| Compound | Space group | Case | Theory | Result |
|---|---|---|---|---|
| Al<sub>2</sub>Cu | - | (101)-oriented film, ≈8 Å thick, Cu → Zn substitution at the outermost Cu sites | PBEsol | vacuum work function 4.4 eV |
| ferroelectric LiNbO<sub>3</sub> (11-20) | R3c, No. 161 | 7.6-Å-thick slab | LDA | mean NN distance 1.872 Å; film thickness t from the outermost nuclear positions 7.721 Å; separation of the closest pair of atoms 1.757 Å |